Simulation summary

When wurtzite Al0.75Sc0.25N with Zr on 6.25% of the cation sites and compensating vacancies on 2.08% of the cation sites (stress-free, one quasi-random Al32Sc12Zr3N48 cell, uniform polarization reversal through the layered hexagonal structure) is calculated with GGA-PBEsol (remark: the same calculation in r2SCAN+rVV10 missed its lab check; real films switch at far lower fields), the forward intrinsic coercive field (maximum-slope estimate from the switching path) is 9.4 MV/cm and the Ec,int from the path's maximum slope, backward direction is 8.7 MV/cm.

We ran r²SCAN on polar orthorhombic (Pca21) Hf0.5Zr0.5O2 (stress-free, one quasi-random Hf16Zr16O64 cell, uniform polarization reversal with oxygen crossing the cation planes, through Pbcm) (remark: the same calculation in r2SCAN+rVV10 missed its lab check; real films switch at far lower fields) and found that its forward intrinsic coercive field (maximum-slope estimate from the switching path) is 16.5 MV/cm and its Ec,int from the path's maximum slope, backward direction is 16.4 MV/cm.

When polar orthorhombic HfO2 (space group Pca2_1) with 6.25% of the cations replaced by Y and 6.25% by Nb (no applied stress, one quasirandom Hf28Y2Nb2O64 supercell, single-domain homogeneous reversal by way of the T phase (P4_2/nmc)) is calculated with GGA-PBEsol (remark: the same calculation in r2SCAN+rVV10 missed its lab check; real films switch at far lower fields), the forward intrinsic coercive field (maximum-slope estimate from the switching path) is 16.9 MV/cm and the Ec,int from the path's maximum slope, backward direction is 16.7 MV/cm.

We ran DFT-LDA on polar orthorhombic (Pca21) ZrO2 with Sc on 6.25% of the cation sites and compensating vacancies on 1.56% of the O sites ((111)-oriented film at +3% epitaxial strain, biaxial, one Zr30Sc2O63 special quasirandom structure, uniform switching through the t-phase) (remark: the same calculation in r2SCAN+rVV10 missed its lab check; the polar phase is strongly distorted; probably an upper bound; the tetragonal structure is distorted; real films switch at far lower fields) and found that its forward intrinsic coercive field (maximum-slope estimate from the switching path) is 9.3 MV/cm and its Ec,int from the path's maximum slope, backward direction is 7.3 MV/cm.

We ran GGA-PBEsol on B-doped wurtzite AlN with B on 8.33% of cation sites ((0001) film, -2% biaxial strain, Al44B4N48 SQS cell, homogeneous polarization switching via the h-BN-like structure) (remark: the same calculation in r2SCAN+rVV10 missed its lab check; real films switch at far lower fields) and found that its forward intrinsic coercive field (maximum-slope estimate from the switching path) is 43.0 MV/cm and its Ec,int from the path's maximum slope, backward direction is 43.2 MV/cm.

When polar orthorhombic (Pca21) Hf0.5Zr0.5O2 with Ga on 6.25% of the cation sites and F on 3.12% of the anion sites (stress-free, one quasi-random Hf15Zr15Ga2O62F2 cell, uniform polarization reversal through the tetragonal structure) is calculated with GGA-PBEsol (remark: the same calculation in r2SCAN+rVV10 missed its lab check; the tetragonal structure is distorted; real films switch at far lower fields), the forward intrinsic coercive field (maximum-slope estimate from the switching path) is 12.6 MV/cm and the Ec,int from the path's maximum slope, backward direction is 8.7 MV/cm.

When polar orthorhombic ZrO2 whose cation sites are 3.12% Al and 3.12% Sc, with 1.56% of the O sites vacant to compensate (zero external stress, single Zr30AlScO63 SQS cell, concerted ferroelectric switching by O migration across the cation layers via Pbcm) is calculated with r²SCAN (remark: the same calculation in r2SCAN+rVV10 missed its lab check; real films switch at far lower fields), the forward intrinsic coercive field (maximum-slope estimate from the switching path) is 13.4 MV/cm and the Ec,int from the path's maximum slope, backward direction is 13.8 MV/cm.

We ran r²SCAN+rVV10 on polar orthorhombic HfO2 whose cation sites are 3.12% Al and 3.12% Gd, with 1.56% of the O sites vacant to compensate (no applied stress, one quasirandom Hf30AlGdO63 supercell, single-domain homogeneous reversal by way of the T phase (P4_2/nmc)) (remark: this method missed its lab check; the tetragonal structure is distorted; real films switch at far lower fields) and found that its forward intrinsic coercive field (maximum-slope estimate from the switching path) is 18.9 MV/cm and its Ec,int from the path's maximum slope, backward direction is 14.8 MV/cm.

When polar o-Hf0.5Zr0.5O2 co-doped with cation-site Gd (3.12%) and anion-site F (1.56%) (zero external stress, single Zr16Hf15GdO63F SQS cell, concerted ferroelectric switching by O migration across the cation layers via Pbcm) is calculated with DFT-LDA (remark: the same calculation in r2SCAN+rVV10 missed its lab check; real films switch at far lower fields), the forward intrinsic coercive field (maximum-slope estimate from the switching path) is 16.1 MV/cm and the Ec,int from the path's maximum slope, backward direction is 16.1 MV/cm.

When polar orthorhombic (Pca21) HfO2 with Mg on 3.12% of the cation sites and compensating vacancies on 1.56% of the O sites (ε = -3% (biaxial), (001) film, Hf31MgO63 SQS supercell, uniform P reversal, oxygen moving across the cation planes via a Pbcm structure) is calculated with r²SCAN (remark: the same calculation in r2SCAN+rVV10 missed its lab check; real films switch at far lower fields), the forward intrinsic coercive field (maximum-slope estimate from the switching path) is 20.8 MV/cm and the Ec,int from the path's maximum slope, backward direction is 20.2 MV/cm.

When wurtzite-structure Zn0.67Mg0.33O with 2.08% cation-site occupancy by tin and 2.08% charge-compensating metal-site vacancies (σ = 0, Zn30Mg16SnO48 SQS (one configuration), homogeneous P reversal, wurtzite → h-BN-like → inverted wurtzite) is calculated with r²SCAN (remark: the same calculation in r2SCAN+rVV10 missed its lab check; real films switch at far lower fields), the forward intrinsic coercive field (maximum-slope estimate from the switching path) is 6.0 MV/cm and the Ec,int from the path's maximum slope, backward direction is 7.1 MV/cm.

We ran r²SCAN on polar orthorhombic (Pca21) ZrO2 with Mg on 3.12% of the cation sites and compensating vacancies on 1.56% of the O sites ((001) film at +3% biaxial strain, one quasi-random Zr31MgO63 cell, uniform polarization reversal with oxygen crossing the cation planes, through Pbcm) (remark: the same calculation in r2SCAN+rVV10 missed its lab check; real films switch at far lower fields) and found that its forward intrinsic coercive field (maximum-slope estimate from the switching path) is 14.8 MV/cm and its Ec,int from the path's maximum slope, backward direction is 14.8 MV/cm.

When Gd-doped wurtzite AlN with Gd on 4.17% of cation sites (σ = 0, Al46Gd2N48 SQS (one configuration), homogeneous P reversal, wurtzite → h-BN-like → inverted wurtzite) is calculated with GGA-PBEsol (remark: the same calculation in r2SCAN+rVV10 missed its lab check; real films switch at far lower fields), the forward intrinsic coercive field (maximum-slope estimate from the switching path) is 26.3 MV/cm and the Ec,int from the path's maximum slope, backward direction is 26.8 MV/cm.

When ZrO2 in space group Pca2₁ (No. 29) (stress-free, uniform polarization reversal with oxygen crossing the cation planes, through Pbcm) is calculated with r²SCAN (remark: the same calculation in r2SCAN+rVV10 missed its lab check; real films switch at far lower fields), the forward intrinsic coercive field (maximum-slope estimate from the switching path) is 14.5 MV/cm and the Ec,int from the path's maximum slope, backward direction is 14.5 MV/cm.

We ran r²SCAN+rVV10 on wurtzite GaN with Zn on 4.17% of the cation sites and O on 4.17% of the anion sites (stress-free, one quasi-random Ga46Zn2N46O2 cell, uniform polarization reversal through the layered hexagonal structure) (remark: this method missed its lab check; real films switch at far lower fields) and found that its forward intrinsic coercive field (maximum-slope estimate from the switching path) is 39.5 MV/cm and its Ec,int from the path's maximum slope, backward direction is 39.5 MV/cm.

We ran DFT-LDA on Hf0.5Zr0.5O2 (Pca2₁) doped with Ce at 6.25% of the cation sublattice ((111)-oriented film at -3% epitaxial strain, biaxial, one Hf15Zr15Ce2O64 special quasirandom structure, uniform switching through the t-phase) (remark: the same calculation in r2SCAN+rVV10 missed its lab check; real films switch at far lower fields) and found that its forward intrinsic coercive field (maximum-slope estimate from the switching path) is 12.1 MV/cm and its Ec,int from the path's maximum slope, backward direction is 8.2 MV/cm.

We ran r²SCAN on polar orthorhombic (Pca21) HfO2 with Sc on 6.25% of the cation sites, compensating vacancies on 1.56% of the O sites and uncompensated vacancies on 1.56% of the O sites (stress-free, one quasi-random Hf30Sc2O62 cell, uniform polarization reversal with the polar and spacer layers swapping roles) (remark: the same calculation in r2SCAN+rVV10 missed its lab check; another path to the same state is lower; real films switch at far lower fields) and found that its forward intrinsic coercive field (maximum-slope estimate from the switching path) is 14.7 MV/cm and its Ec,int from the path's maximum slope, backward direction is 12.2 MV/cm.

When polar orthorhombic (Pca21) HfO2 with Pb on 3.12% of the cation sites and compensating vacancies on 1.56% of the O sites (stress-free, one quasi-random Hf31PbO63 cell, uniform polarization reversal with oxygen crossing the cation planes, through Pbcm) is calculated with GGA-PBEsol (remark: the same calculation in r2SCAN+rVV10 missed its lab check; real films switch at far lower fields), the forward intrinsic coercive field (maximum-slope estimate from the switching path) is 20.7 MV/cm and the Ec,int from the path's maximum slope, backward direction is 18.6 MV/cm.

When polar orthorhombic ZrO2 (space group Pca2_1) with 3.12% of the cations replaced by La and 3.12% by Nb (no applied stress, Zr30LaNbO64 quasirandom supercell (one configuration), homogeneous reversal via polar-spacer layer interchange) is calculated with r²SCAN+rVV10 (remark: this method missed its lab check; another path to the same state is lower; real films switch at far lower fields), the forward intrinsic coercive field (maximum-slope estimate from the switching path) is 13.5 MV/cm and the Ec,int from the path's maximum slope, backward direction is 12.0 MV/cm.

We ran GGA-PBEsol on wurtzite AlN with Zn on 4.17% of the cation sites and V on 2.08% of the cation sites (stress-free, one quasi-random Al45Zn2VN48 cell, uniform polarization reversal through the layered hexagonal structure) (remark: the same calculation in r2SCAN+rVV10 missed its lab check; real films switch at far lower fields) and found that its forward intrinsic coercive field (maximum-slope estimate from the switching path) is 25.5 MV/cm and its Ec,int from the path's maximum slope, backward direction is 25.5 MV/cm.

When polar orthorhombic (Pca21) ZrO2 with Ga on 6.25% of the cation sites and Nb on 6.25% of the cation sites (stress-free, one quasi-random Zr28Ga2Nb2O64 cell, uniform polarization reversal with oxygen crossing the cation planes, through Pbcm) is calculated with GGA-PBEsol (remark: the same calculation in r2SCAN+rVV10 missed its lab check; real films switch at far lower fields), the forward intrinsic coercive field (maximum-slope estimate from the switching path) is 13.1 MV/cm and the Ec,int from the path's maximum slope, backward direction is 12.1 MV/cm.

We ran r²SCAN+rVV10 on polar orthorhombic (space group No. 29, Pca2_1) HfO2 containing Mo on 6.25% of cation sites and compensating cation-site vacancies on 3.12% of cation sites (no applied stress, Hf29Mo2O64 quasirandom supercell (one configuration), homogeneous reversal via polar-spacer layer interchange) (remark: this method missed its lab check; another path to the same state is lower; real films switch at far lower fields) and found that its forward intrinsic coercive field (maximum-slope estimate from the switching path) is 13.2 MV/cm and its Ec,int from the path's maximum slope, backward direction is 12.4 MV/cm.

When Gd-doped wurtzite GaN with Gd on 16.7% of cation sites ((0001) film, -2% biaxial strain, Ga40Gd8N48 SQS cell, homogeneous polarization switching via the h-BN-like structure) is calculated with GGA-PBEsol (remark: the same calculation in r2SCAN+rVV10 missed its lab check; real films switch at far lower fields), the forward intrinsic coercive field (maximum-slope estimate from the switching path) is 44.5 MV/cm and the Ec,int from the path's maximum slope, backward direction is 43.4 MV/cm.

We ran DFT-LDA on the polar o-phase of Hf0.5Zr0.5O2 (Pca2_1) with Sn substituting 6.25% of the cations and 3.12% of the O sites left vacant without charge compensation (no applied stress, Hf15Zr15Sn2O62 quasirandom supercell (one configuration), homogeneous reversal via polar-spacer layer interchange) (remark: the same calculation in r2SCAN+rVV10 missed its lab check; real films switch at far lower fields) and found that its forward intrinsic coercive field (maximum-slope estimate from the switching path) is 11.3 MV/cm and its Ec,int from the path's maximum slope, backward direction is 6.0 MV/cm.